Simulation summary

| compound | symmetry | method | remark | energy of mixing from Zr2Rh3Ni3 and Zr2Co3Ni3 in the Pmmm structure [meV/atom] |
|---|---|---|---|---|
| Ni6Rh3Co3Zr4 | Fmmm | DFT-r2SCAN | doubtful: it includes the strain energy of another functional's geometry | 3.634 |